{"compound": "c-boron nitride", "system": "V_B–O_N complex, charge +1, spin 3/2, about C3v symmetry, nucleus: N with 3 B at 1.53 Å, with the most spin, mean of 3 alike", "method": "PBEsol on HSE06 geometries", "remark": "a state with opposed spins is lower; not HSE06's ground state", "¹⁴N isotropic hyperfine coupling constant [MHz]": 9.19, "axial part b of the ¹⁴N hyperfine interaction (A∥ = a_iso + 2b) [MHz]": 9.78, "C_Q(¹⁴N) [MHz]": 1.70, "spin-up minus spin-down electron count in the atom's Voronoi cell [electrons]": 0.577}
{"compound": "wurtzite gallium mononitride", "space_group": "P6_3mc, No. 186", "system": "In_Ga–B_Ga complex, charge +1, spin 1/2, about C1 symmetry, nucleus: N with 4 Ga at 1.95 Å, 2.98 Å from the atom with the most spin", "method": "PBEsol on HSE06 geometries", "¹⁴N isotropic hyperfine coupling constant [MHz]": 3.14, "axial part b of the ¹⁴N hyperfine interaction (A∥ = a_iso + 2b) [MHz]": 3.03, "C_Q(¹⁴N) [MHz]": 0.30, "spin-up minus spin-down electron count in the atom's Voronoi cell [electrons]": 0.057}
{"compound": "wurtzite AlN", "space_group": "P63mc", "system": "Zr on Al's site next to interstitial H, charge -1, spin 1/2, about Cs symmetry, nucleus: N with 3 Al at 1.81 to 1.90 Å and 1 Zr at 2.09 Å, 2.09 Å from the atom with the most spin, mean of 2 alike", "method": "PBEsol on HSE06 geometries", "¹⁴N isotropic hyperfine coupling constant [MHz]": 4.79, "axial part b of the ¹⁴N hyperfine interaction (A∥ = a_iso + 2b) [MHz]": 1.50, "C_Q(¹⁴N) [MHz]": -0.78, "spin-up minus spin-down electron count in the atom's Voronoi cell [electrons]": 0.042}
{"compound": "beta-trisilicon tetranitride", "space_group": "P6_3/m, No. 176", "system": "Ti_Si–Si_N complex, charge +2, spin 3/2, on the N site with 3 Si at a mean 1.74 Å, about Cs symmetry, nucleus: N with 3 Si at 1.72 to 1.76 Å, 3.34 Å from the atom with the most spin, mean of 2 alike", "method": "PBEsol on HSE06 geometries", "remark": "the ground state is unsure", "¹⁴N isotropic hyperfine coupling constant [MHz]": 4.80, "axial part b of the ¹⁴N hyperfine interaction (A∥ = a_iso + 2b) [MHz]": 0.55, "C_Q(¹⁴N) [MHz]": -2.21, "spin-up minus spin-down electron count in the atom's Voronoi cell [electrons]": 0.041}